r²SCAN gives orthorhombic TlCuHfS3 (space group #63) a Tl a-axis RMS displacement at 298 K of 0.146 Å, an rms displacement of Tl along the b axis at 298 K of 0.159 Å, an rms thermal displacement of Tl atoms parallel to c at 298 K of 0.226 Å, a Cu a-axis RMS displacement at 298 K of 0.120 Å, an rms displacement of Cu along the b axis at 298 K of 0.129 Å and an rms thermal displacement of Cu atoms parallel to c at 298 K of 0.098 Å.